Computed values

* interstitial O₂ in amorphous Ga-Zn-O (Ga:Zn = 1:1), charge -2, as a peroxide ion, with O bonded to Ga at 1.91 Å, Zn at 2.04 Å, and O bonded to Zn at 1.99 Å, Zn at 2.00 Å: r²SCAN (remark: a learned potential made the glass) interatomic distance in the O–O bond 1.472 Å, highest local vibrational mode frequency of the defect (harmonic, frozen host) 896 cm^-1, mean atoms-in-molecules (AIM) charge of that oxygen -0.71 e
* (O₂)_i in amorphous In–Ga–Zn–O (In:Ga:Zn = 2:3:1), charge 0, as a triplet O2 molecule, with O bonded to In at 2.56 Å, and O bonded to no metal: r²SCAN (remark: a learned potential made the glass) interatomic distance in the O–O bond 1.211 Å, highest local vibrational mode frequency of the defect (harmonic, frozen host) 1525 cm^-1, mean atoms-in-molecules (AIM) charge of that oxygen -0.07 e